We ran r2SCAN meta-GGA on a Sr₆In₂O(110) slab in No. 225 and found that its r2SCAN E_ads(NH₃, molecular) is -0.72 eV.
When Bi₄CdSe₇ in No. 164 is calculated with HSE06+D3, the magnetic moment is 0.00 μ_B/atom.
We ran HSE06 hybrid DFT on Ag₂MgSnS₄ in No. 121 and found that its magnetic moment is 0.00 μ_B/atom.
We ran r2SCAN meta-GGA on YHf₃Ir₂ in No. 227 and found that its surface energy weighted by Wulff facet area fractions is 1.528 J/m2, its fractional area of the dominant set of symmetry-equivalent faces on the Wulff polyhedron is 47 %, its equilibrium crystal shape (ECS) flatness is 1, its degree of elongation of the equilibrium particle shape is 1, its sphericity of the Wulff shape is 0.96 and its energy of formation for a particle 5 nanometres in size is -0.388 eV/atom.
When Ba₂(O₂)F₂ in No. 12 is calculated with r2SCAN+rVV10, the atomic volume is 17.8 Å3/atom.
We ran r2SCAN meta-GGA on antiperovskite Co₃SnC and found that its crystal density is 9.13 g/cm3, its energy above the convex hull of competing phases is 148 meV/atom, its cohesion energy is 4.86 eV/atom and its D(EF) is 0.33 per eV per atom.
When Fe3Se4S2 in Pm is calculated with r2SCAN meta-GGA, the magnetic moment is 0.00 μ_B/atom.
When α-BiB₃O₆ in No. 5 is calculated with r2SCANh, the magnetic moment is 0.00 μ_B/atom.
When Cd₁₅TcO₈Te₈ in No. 5 is calculated with HSE06 hybrid DFT, the calculated energy gap is 0.00 eV.
We ran optB86b-vdW on LiGe₃AsTe₅ in No. 8 and found that its calculated energy gap is 0.29 eV.
When the (011) surface of LaYbS3 in Cmcm is calculated with r2SCAN+rVV10, the surface energy per unit area is 0.79 J/m2.
When an YGa₇Se₂₀(20-1) slab in No. 8 is calculated with r2SCAN+rVV10, the surface energy per unit area is 0.17 J/m2.